{"compound": "RuO2", "space_group": "P42/mnm", "system": "Zr substituting for Ru, 1 in 8", "method": "HSE06", "substitutional energy [eV]": -6.12}
{"compound": "MnB", "space_group": "Cmcm", "system": "Ni substituting for Mn, 1 in 12", "method": "HSE06", "remark": "doubtful", "substitutional energy [eV]": -0.05}
{"compound": "chalcopyrite zinc tin antimonide", "system": "Ta_Zn, 1-in-8 replacement", "method": "SevenNet-l3i5 (machine-learned potential)", "substitutional energy [eV]": 1.90}
{"compound": "Pt2Al3", "space_group": "P-3m1, trigonal", "system": "Ir_Al (11-fold site), 1-in-27 replacement", "method": "r²SCAN+rVV10", "remark": "doubtful: it includes the strain energy of another functional's geometry", "substitutional energy [eV]": 2.87}